Calculated properties

formula & space group & case & theory & remark & result \\
\hline
titanium dioxide & - & (100)-oriented film, about 9 Å thick, with Te for the outermost O & RPBE & - & D(E) averaged from about 0.2 eV below to about 0.2 eV above E_F 0.406 states/eV per atom \\
hexagonal TaSSe & P63mc & neutral missing Ta atom, 24-atom cell & PBE+D3(BJ) & - & D(E) averaged from about 0.4 eV below to about 0.4 eV above E_F 0.551 states/eV per atom \\
monoclinic Zr3S4Se2 & C2/m & - & r2SCAN+rVV10 & - & orientationally averaged effective hole mass (harmonic average) 0.578 mₑ \\
La3LuO6 & Cm & (010) surface, 7.7 Å film & SevenNet-l3i5 (machine-learned potential) & - & surface energy 0.79 J m-2 \\
tetragonal Li2PtH4 & I4/mmm & neutral missing Pt atom, 28-atom cell & HSEsol & - & calculated largest gap near E_F 2.072 eV; calculated HOMO-LUMO gap 2.072 eV \\
HfSSe & C2/m & sheet, 2 layers & optB88-vdW & - & calculated minimum direct energy gap 0.909 eV \\
orthorhombic Al2GaP2As & Imm2 & (0 1 0) slab, 17.6 Å film & HSE06@PBE & - & calculated E_gap 1.61 eV \\
monoclinic ordered W0.5Mo0.5SSe & Cm & - & DFT-LDA & doubtful: it includes the strain energy of another functional's geometry & ΔE_f -0.88 eV atom⁻¹ \\
rhombohedral Ga5ScN6 & R3 & neutral native N interstitial, 24-atom cell & r²SCAN & - & calculated largest gap near E_F 0.714 eV; calculated HOMO-LUMO gap 0.714 eV \\
Ni3Fe & - & (111)-oriented film, about 8 Å thick & GGA-PBEsol & doubtful & spin polarization near E_F -67.67 % \\
rhombohedral ZnGePAs & R3m & (11-20) slab, 7.8 Å film & DFT-LDA & - & CBM depth below vacuum 4.92 eV \\
Mo2S3Te & P3m1 & neutral Mo vacancy (next to 3 S and 3 Te), 24-atom cell & RPBE & doubtful: the moment doesn't fit the electron count, so bands are partly filled on this k-mesh & M_tot per cell 0.526 μ_B; highest spin magnetic moment among all atomic sites 0.059 μ_B \\
2H-ScCuO2 & P63/mmc & neutral missing Cu atom, 32-atom cell, from the pure elements & SevenNet-l3i5 (machine-learned potential) & - & E_form 0.56 eV \\
cubic ordered Cd0.5Zn0.5In2O4 & F-43m & neutral missing O atom (next to 3 In and 1 Zn), 28-atom cell, from the pure elements & GGA-PBE & - & E_form 3.64 eV \\
AlGa2Nb3N8 & Pm & - & SevenNet-l3i5 (machine-learned potential) & - & bulk modulus K 134 GPa \\
α-Sr2VO4 & I4/mmm & - & GGA-PBEsol & - & D(E) averaged from about 0.4 eV below to about 0.4 eV above E_F 0.297 states/eV per atom; spin polarization near E_F 69.41 %; highest spin magnetic moment among all atomic sites 0.595 μ_B \\
demicheleite-(I) (bismuth sulfoiodide) & - & - & GGA-PBEsol & doubtful & orientationally averaged effective hole mass (harmonic average) 0.797 mₑ \\
L10 NiCu & - & (1 0 1) slab, 6.0 Å film & GGA-PBE & - & work function φ 5.03 eV \\
monoclinic ordered WSe1.5S0.5 & Cm & 2D sheet, 2 layers & DFT-LDA & doubtful & CBM depth below vacuum 3.79 eV \\
monoclinic MgZn2O3 & Cm & Ga on the Zn site (site 3 of 4), 8.33% Ga & GGA-PBEsol & - & unit-cell edge length a 11.81 Å; lattice parameter b 3.263 Å; unit-cell parameter c 7.668 Å; average bond length at the dopant site (4 nearest neighbors) 1.886 Å; atomic volume change ΔΩ/Ω_0 0.718 % \\
monoclinic Rb12IClBr10 & C2/m & - & PBEsol+D3 & doubtful & orientationally averaged effective hole mass (harmonic average) 1.258 mₑ \\
BN & F-43m & (110) surface, 5.1 Å film & GGA-PBEsol & - & ionization potential (IP) 6.51 eV \\
orthorhombic Ta3Mo2 & Fmmm & (0 1 0) slab, 4.6 Å film & r2SCAN+rVV10 & - & work function φ 4.75 eV \\
γ-lithium aluminate & - & - & DFT-LDA & - & calculated minimum direct energy gap 4.636 eV \\